{"formula": "TiIrRh₂", "sg": "P4/mmm", "xc": "r²SCAN", "remark": "doubtful", "excess enthalpy over a mechanical mixture of Pm3̄m TiIr₃ and Pm3̄m TiRh₃ [meV per atom]": -3.513}